Q: What does PBEsol+DMFT give for Rh (space group Fm-3m)?
A: The largest local d moment surviving at long times in the paramagnet is 0.136 Bohr magnetons, the max. instantaneous d moment is 1.326 Bohr magnetons and the effective mass enhancement is 1.226.

Q: What does PBEsol+DMFT give for AlPtTcTi (space group F-43m)?
A: The largest local d moment surviving at long times in the paramagnet is 0.057 Bohr magnetons and the max. instantaneous d moment is 1.567 Bohr magnetons.

Q: What does PBEsol+DMFT give for AgAuPd6 (space group P4/mmm)?
A: The largest local d moment surviving at long times in the paramagnet is 0.107 Bohr magnetons, the max. instantaneous d moment is 0.698 Bohr magnetons and the effective mass enhancement is 1.196.

Task: estimate the PBEsol+DMFT result for Ni7Ge (space group P-6m2) (+2.4% biaxial strain in the (0001) plane).
Answer: largest local d moment surviving at long times in the paramagnet 0.338 Bohr magnetons, max. instantaneous d moment 1.042 Bohr magnetons and effective mass enhancement 2.030

Q: What does PBEsol+DMFT give for CuIO6Sr (space group P-31m)?
A: The largest local d moment surviving at long times in the paramagnet is 0.141 Bohr magnetons, the max. instantaneous d moment is 0.894 Bohr magnetons and the effective mass enhancement is 1.072.

Q: What does PBEsol+DMFT give for Heusler MnPd2Sn?
A: The largest local d moment surviving at long times in the paramagnet is 3.899 Bohr magnetons and the max. instantaneous d moment is 3.985 Bohr magnetons.

Q: What does PBEsol+DMFT give for AlCrGa2Rh4 (space group P4/mmm) (12 GPa)?
A: The largest local d moment surviving at long times in the paramagnet is 3.341 Bohr magnetons and the max. instantaneous d moment is 3.590 Bohr magnetons.

Task: estimate the PBEsol+DMFT result for Rh5Pt4 (space group I4/mmm) (-0.75% uniaxial strain along [110]).
Answer: largest local d moment surviving at long times in the paramagnet 0.200 Bohr magnetons, max. instantaneous d moment 1.315 Bohr magnetons and effective mass enhancement 1.176

Task: estimate the PBEsol+DMFT result for Na2O4ScTi (space group P2/m) ((001) biaxial strain, ε_∥ = +2.4%, ε_⊥ = 0).
Answer: largest local d moment surviving at long times in the paramagnet 0.941 Bohr magnetons and max. instantaneous d moment 1.325 Bohr magnetons

Q: What does PBEsol+DMFT give for C4Cr2NbTa (space group R-3m)?
A: The largest local d moment surviving at long times in the paramagnet is 1.082 Bohr magnetons, the max. instantaneous d moment is 2.147 Bohr magnetons and the effective mass enhancement is 2.397.

Q: What does PBEsol+DMFT give for NiPt3 (space group P6_3/mmc) (8 GPa)?
A: The largest local d moment surviving at long times in the paramagnet is 0.434 Bohr magnetons, the max. instantaneous d moment is 1.058 Bohr magnetons and the effective mass enhancement is 1.654.

Q: What does PBEsol+DMFT give for Co3SnY3 (space group Cmcm)?
A: The largest local d moment surviving at long times in the paramagnet is 0.380 Bohr magnetons, the max. instantaneous d moment is 1.495 Bohr magnetons and the effective mass enhancement is 1.469.

Q: What does PBEsol+DMFT give for GaMnMo4Se8 (space group F-43m) (under biaxial strain of -1% in the (111) plane)?
A: The largest local d moment surviving at long times in the paramagnet is 3.256 Bohr magnetons and the max. instantaneous d moment is 3.424 Bohr magnetons.

Q: What does PBEsol+DMFT give for Ir5Ni (space group Pm) (4 GPa)?
A: The largest local d moment surviving at long times in the paramagnet is 0.162 Bohr magnetons, the max. instantaneous d moment is 1.064 Bohr magnetons and the effective mass enhancement is 1.137.

Q: What does PBEsol+DMFT give for CsK2MnSe4 (space group I-42m)?
A: The largest local d moment surviving at long times in the paramagnet is 2.429 Bohr magnetons and the max. instantaneous d moment is 2.867 Bohr magnetons.

Q: What does PBEsol+DMFT give for Ni3Sn (space group P63/mmc) (-2% uniaxial strain along [0001])?
A: The largest local d moment surviving at long times in the paramagnet is 0.084 Bohr magnetons, the max. instantaneous d moment is 0.983 Bohr magnetons and the effective mass enhancement is 1.500.

Task: estimate the PBEsol+DMFT result for Br4Cs2F2Mn (space group I4/mmm) (at the lattice parameters of Cs2MnF2Cl4).
Answer: largest local d moment surviving at long times in the paramagnet 3.216 Bohr magnetons and max. instantaneous d moment 3.404 Bohr magnetons

Task: estimate the PBEsol+DMFT result for MnS (manganese monosulfide) (space group P4_2/mnm) (7.5 GPa).
Answer: largest local d moment surviving at long times in the paramagnet 4.287 Bohr magnetons and max. instantaneous d moment 4.366 Bohr magnetons

Task: estimate the PBEsol+DMFT result for CuO8P2Zn2 (space group P-1) ((100) biaxial strain, ε_∥ = -3.6%, ε_⊥ = 0).
Answer: largest local d moment surviving at long times in the paramagnet 0.863 Bohr magnetons and max. instantaneous d moment 0.938 Bohr magnetons

Q: What does PBEsol+DMFT give for Cu3F8Te (space group C222)?
A: The largest local d moment surviving at long times in the paramagnet is 0.000 Bohr magnetons, the max. instantaneous d moment is 0.083 Bohr magnetons and the effective mass enhancement is 1.000.

Task: estimate the PBEsol+DMFT result for Rh5Ta (space group Cmmm) (under biaxial strain of -0.5% in the (010) plane).
Answer: largest local d moment surviving at long times in the paramagnet 0.089 Bohr magnetons, max. instantaneous d moment 1.282 Bohr magnetons and effective mass enhancement 1.171

Task: estimate the PBEsol+DMFT result for Ba3Fe2GeO9 (space group P-3m1).
Answer: largest local d moment surviving at long times in the paramagnet 3.882 Bohr magnetons and max. instantaneous d moment 4.030 Bohr magnetons

Task: estimate the PBEsol+DMFT result for VN (vanadium(III) nitride) (space group I4/mmm).
Answer: largest local d moment surviving at long times in the paramagnet 0.409 Bohr magnetons, max. instantaneous d moment 1.776 Bohr magnetons and effective mass enhancement 1.564

Task: estimate the PBEsol+DMFT result for PbSbTi4 (space group P-6m2).
Answer: largest local d moment surviving at long times in the paramagnet 0.317 Bohr magnetons, max. instantaneous d moment 1.715 Bohr magnetons and effective mass enhancement 1.341

Task: estimate the PBEsol+DMFT result for Fe3Pt2 (space group I4/mmm).
Answer: largest local d moment surviving at long times in the paramagnet 2.253 Bohr magnetons and max. instantaneous d moment 2.608 Bohr magnetons

Q: What does PBEsol+DMFT give for Mo3Ni2O8 (space group P6_3mc) (under biaxial strain of -1% in the (0001) plane) (remark: doubtful: a label or description may not fit the structure that was computed)?
A: The largest local d moment surviving at long times in the paramagnet is 1.868 Bohr magnetons and the max. instantaneous d moment is 1.919 Bohr magnetons.

Task: estimate the PBEsol+DMFT result for CaNiN (calcium nickel nitride) (space group P4/mmm).
Answer: largest local d moment surviving at long times in the paramagnet 0.162 Bohr magnetons, max. instantaneous d moment 1.024 Bohr magnetons and effective mass enhancement 1.476

Task: estimate the PBEsol+DMFT result for B6NbSc2 (space group P6/mmm) ([11-20], [1-100] shear strain component = +5.4%).
Answer: largest local d moment surviving at long times in the paramagnet 0.063 Bohr magnetons, max. instantaneous d moment 1.672 Bohr magnetons and effective mass enhancement 1.022

Q: What does PBEsol+DMFT give for S3Se3Ti2V (space group Cm)?
A: The largest local d moment surviving at long times in the paramagnet is 0.811 Bohr magnetons, the max. instantaneous d moment is 1.890 Bohr magnetons and the effective mass enhancement is 1.707.

Q: What does PBEsol+DMFT give for Cr5NiTe8 (space group P2/m) ((001) biaxial strain, ε_∥ = -1.5%, ε_⊥ = 0)?
A: The largest local d moment surviving at long times in the paramagnet is 3.311 Bohr magnetons and the max. instantaneous d moment is 3.557 Bohr magnetons.

Q: What does PBEsol+DMFT give for Al5CoTi2 (space group P4/mmm) (4.5 GPa)?
A: The largest local d moment surviving at long times in the paramagnet is 0.452 Bohr magnetons, the max. instantaneous d moment is 1.647 Bohr magnetons and the effective mass enhancement is 1.418.

Task: estimate the PBEsol+DMFT result for Fe3Ni5 (space group R-3m) (under biaxial strain of +1.6% in the (0001) plane).
Answer: largest local d moment surviving at long times in the paramagnet 2.054 Bohr magnetons and max. instantaneous d moment 2.492 Bohr magnetons